Task: estimate the PET-MAD-S 1.6 (machine-learned potential) result for Cd2Zr3O8 (C2/m) (+1% biaxial strain in the (010) plane).
Answer: energy relative to the unstrained cell 1.833 meV/atom and mean in-plane stress, positive in tension 2.100 GPa